surface reaction HCN_ads → CH_ads + N_ads on Ti₅Si₃(0001), Si/Ti termination by RPBE//rev-vdW-DF2 (remark: not checked against measurements; the program warned about an electronic state; an adsorbed atom has sunk below the surface) -> ΔE_rxn (species adsorbed separately) -1.87 eV
W(110)-(2×1)-O surface, 0.5 ML O in threefold hollows, band of the rock of CH3 bonded to Si (mixed with the antisymmetric Si-C stretch of CH3 bonded to Si; the 2nd highest in wavenumber of 3 such; 2 modes per cell) at the reacting site after the step SiMe3(NMe2) → SiMe3* + NMe2*, 1.1 nm² surface cell by DFT (PBEsol) (remark: not checked against measurements; the product may have lower forms) -> out-of-plane IR intensity per cell 2.8 km/mol
polar orthorhombic HfO₂ (space group Pca2_1) with 6.25% of the cations replaced by Sr and 6.25% by W, fully relaxed, single Hf₂₈Sr₂W₂O₆₄ SQS by DFT-LDA (remark: not checked against measurements) -> one third of the trace of the optical dielectric tensor 5.29
interstitial Pt in amorphous InGaZnO₄, in charge state +2, E_F = (E_VBM + E_CBM)/2, averaged over the most favourable site per cell by DD-PBE0 on r2SCAN geometries (remark: not checked against measurements; a learned potential made the glass) -> dissolution energy with respect to a free Pt atom -5.27 eV
gas-phase ligand exchange MoH2(EtCp)2 + AlH3 → MoH3(EtCp) + AlH2(EtCp) by PW6B95-D3(BJ)//ωB97X-D3(BJ) (remark: not checked against measurements) -> enthalpy of the singlet transition state for step 2 of 2 relative to the separated reactants at 298 K 10.2 kJ mol⁻¹
wurtzite GaN in P6₃mc, Mn–O complex (Mn_Ga–O_N), charge 0, spin 5/2, about Cs symmetry, nucleus: O with 3 Ga at 1.97 to 1.98 Å and 1 Mn at 2.16 Å, part of the defect, 2.16 Å from the atom with the most spin by DD-PBE0 on HSE06 geometries -> ¹⁷O hyperfine coupling (A_xx + A_yy + A_zz)/3 -7.40 MHz, ¹⁷O dipolar hyperfine coupling T (A∥ = a_iso + 2T) -0.88 MHz, ¹⁷O NQCC 2.94 MHz, spin-up minus spin-down electron count in the atom's Voronoi cell 0.071 electrons
α-quartz SiO2 in P3221, Zr on Si's site next to interstitial Cu, charge 0, spin 1/2, about C1 symmetry, nucleus: O with 1 Si at 1.59 Å and 1 Zr at 1.94 Å, 4.05 Å from the atom with the most spin by HSE06 hybrid DFT (remark: this charge is never the stable one) -> PAW-sphere p spin population of the atom 0.001 electrons
Pt(111)/wz-Al₀.₆₇Sc₀.₃₃N(0001)/Pt(111) heterostructure under short-circuit conditions, 8 cation planes thick, ordered alloy with zigzag chains of the rarer cation, fcc Pt strained to fit the film, single domain, with In in place of all the outermost cations at its top interface, polarized away from the top interface, at the interface that the polarization points away from by r2SCAN+rVV10 (remark: not checked against measurements; an interface reacted) -> d_int (last cation plane of the film to first plane of the electrode) 3.07 angstrom, Δz_buckling (first electrode layer) 0.11 angstrom, Bader charge summed over the near half of the electrode, per interface area 1.99 e/nm², average Bader charge of the film's outermost N atoms -1.19 e, z(outermost N) − z(outermost cations) in the film (z pointing outward) 2.06 angstrom